DFT results

Fm-3m Rh(111) on P63/mmc WS2(0001) | r2SCAN+rVV10 (remark: this method failed a lab check: work of separation) | work of separation 1.41 J/m²
YNi2(100) [Fd-3m] on top of IrGe(001) [Pnma] | r2SCAN+rVV10 | work of separation 3.41 J/m² | shortest distance across 2.24 Å | contact potential -1.89 eV
NbRu(101) [P4/mmm] on top of Cu(110) [Fm-3m], coincidence cell 2 | r2SCAN+rVV10 | work of separation 3.77 J/m² | shortest distance across 2.52 Å | contact potential 0.0650 eV
Pmc21 InGaN2(100) [wurtzite (11-20)] on F-43m AlAs(100) | r2SCAN+rVV10 | work of separation 2.11 J/m² | shortest distance across 1.84 Å | interface dipole -0.459 eV
ZrGe2(021) [Cmcm] on top of Sb2Te3(0001) [R-3m] | r2SCAN+rVV10 (remark: this method failed a lab check: work of separation) | work of separation 0.451 J/m²
PbTe(100) [Fm-3m] on top of Ca2SnO4(010) [Pbam] | r2SCAN+rVV10 | work of separation 0.769 J/m² | shortest distance across 2.35 Å | interface dipole 1.94 eV
CuRhO2(01-12) [R-3m] on top of MgO(100) [Fm-3m] | r2SCAN+rVV10 | work of separation 1.93 J/m² | shortest distance across 1.97 Å | interface dipole 1.48 eV
CsAuCl3(112) [I4/mmm] on top of Si(110) [Fd-3m] | r2SCAN+rVV10 | work of separation 1.72 J/m² | shortest distance across 2.09 Å | interface dipole 0.666 eV
SrN2O6(110) [Pa-3] on top of CdSe(11-20) [P6_3mc] | r2SCAN+rVV10 | work of separation 0.284 J/m² | shortest distance across 2.55 Å | interface dipole -0.293 eV
PbTiO3(100) [P4mm] on top of WSe2(0001) [P6_3/mmc] | r2SCAN+rVV10 | work of separation 0.504 J/m² | shortest distance across 2.95 Å | interface dipole 0.209 eV
CdSnAs2(100) [I-42d] on top of BaSnO3(100) [Pm-3m], coincidence cell 2 | r2SCAN+rVV10 | work of separation 0.647 J/m² | shortest distance across 1.91 Å | interface dipole 0.739 eV
Ge2Sb2Te5(0001) [P-3m1] on top of HfZrO4(001) [P-1] [baddeleyite (001)] | r2SCAN+rVV10 | work of separation 0.386 J/m² | shortest distance across 3.00 Å | interface dipole -0.345 eV
CuS2(100) [Pa-3] on top of Ni2B(101) [I4/mcm] | r2SCAN+rVV10 | work of separation 1.96 J/m² | shortest distance across 1.98 Å | contact potential 0.247 eV
Fm-3m VN(100) on P63/mmc Hf(10-11) | r2SCAN+rVV10 | work of separation 3.67 J/m² | shortest distance across 2.09 Å | contact potential -0.275 eV
C(0001) [P6_3/mmc] on top of TiO2(101) [I4_1/amd], coincidence cell 2 | r2SCAN+rVV10 (remark: this method failed a lab check: work of separation) | work of separation 0.315 J/m²
PbSe(111) [Fm-3m] on top of Cr2O3(0001) [R-3c] | r2SCAN+rVV10 | work of separation 0.780 J/m² | shortest distance across 2.52 Å | interface dipole 0.779 eV
LuNiSb(110) [F-43m] on top of HfO2(110) [Fm-3m] | r2SCAN+rVV10 | work of separation 2.08 J/m² | shortest distance across 2.07 Å | interface dipole 1.75 eV
I4/mmm MoSi2(001) on Pnma PrScO3(001) | r2SCAN+rVV10 (remark: this method failed a lab check: work of separation) | work of separation 2.07 J/m²
ScRh3(111) [Pm-3m] on top of CdAs2(100) [I4_122] | r2SCAN+rVV10 (remark: this method failed a lab check: work of separation) | work of separation 2.76 J/m²
F-43m BeTe(110) on Fd-3m Si(100), fit 4 | r2SCAN+rVV10 | work of separation 1.18 J/m² | shortest distance across 2.21 Å | interface dipole -0.448 eV
Bi(0001) on HfO2(101) (tetragonal zirconia structure) | r2SCAN+rVV10 (remark: this method failed a lab check: a work of adhesion's change between two substrates) | work of separation 0.340 J/m² | work of adhesion (at most twice the metal's surface energy) 0.345 J/m² | contact angle 83.8 degrees
BN(0001) [P6_3/mmc] on top of Ba4As2O(001) [I4/mmm] | r2SCAN+rVV10 | work of separation 0.328 J/m² | shortest distance across 3.24 Å | interface dipole -0.340 eV
Cu3Au(100) [Pm-3m] on top of Bi2TeO6(010) [Cmce] | r2SCAN+rVV10 (remark: this method failed a lab check: work of separation) | work of separation 1.83 J/m²
Ag2O3(010) [Fdd2] on top of ZnO(11-20) [P6_3mc] | r2SCAN+rVV10 | work of separation 1.32 J/m² | shortest distance across 1.93 Å | interface dipole 0.308 eV